Calculated properties

Compound	Case	Theory	Remark	Gibbs energy of the third reaction intermediate (adduct) minus the summed Gibbs energies of the individual reactants at 25 °C [kJ mol⁻¹]	Gibbs energy of the fourth transition state relative to the separated reactants (Si-N breaks and Si-Cl breaks, 25 °C) [kJ/mol]	Relative Gibbs energy of the post-reaction complex (25 °C, separated reactants as zero) [kJ mol⁻¹]
HCl-mediated Si–N bond cleavage in the Si(NH₂)₂(OH)-NHSiH₃ cluster model of SiN_x in water	associative mechanism, 3 additional explicit waters, preformed etchant complex at 1 mol/L	ωB97M-V/C-PCM//B3LYP-D4	this method missed its lab check	8.6	15.2	-44.6